Compound, Functional, Remark, Thermochemical threshold Eth(0 K) [eV]
gas-phase dissociative electron attachment e⁻ + AlMe(NCO) → Al(NCO)⁻ + CH3, ωB97M-V//ωB97X-D3(BJ), not checked against measurements, 1.29